Computed values

Li-Pu-Rh compound Li₃Pu₂Rh₄ [I4/mmm] by r2SCAN (remark: the magnetic order is undecided) -> largest local moment 4.27 μ_B, magnetisation μ0M 0.00 T, Fermi-level spin polarization magnitude 0.00 %, energy of the lowest non-ferromagnetic order relative to the ferromagnetic state -128 meV per magnetic atom
(100)-oriented Sb₂OSe₂ surface [C2/m] by r²SCAN+D4 -> VBM depth below vacuum 5.3 eV
AlTi₂N MAX phase, face: (0 0 1) by r²SCAN+rVV10 -> surface energy of the most stable (001) termination 2.13 J m-2, work function of the most stable (001) termination 4.05 eV
ScTiN₂ (scandium titanium nitride) [R3̄m], v(N)⁰, μ_N at the N-rich limit by r2SCAN -> E_f 3.1 eV